DFT results

Task: estimate the r2SCAN meta-GGA result for the 11 O atoms (those within 4 Å of the defect) at an O vacancy (charge 0; the missing O was bonded to 3 In and 1 Zn; nearest metals Zn at 1.9 Å, In at 2.0 Å, In at 2.1 Å, In at 2.3 Å and In at 3.7 Å) in amorphous mixed oxide of indium, gallium and zinc in the atomic proportions 4:1:1 (remark: not checked against measurements; a learned potential made the glass; it may ionize in a larger cell).
Answer: mean O 1s binding energy shift in the initial-state approximation, relative to the same atoms without the defect 0.17 eV

Q: What does rev-vdW-DF2 give for the reaction CH2OH* → HCHO* + H* on Si-terminated Mo3Si(110) (remark: not checked against measurements)?
A: The ΔE of reaction with adsorbates at infinite separation is 0.08 eV.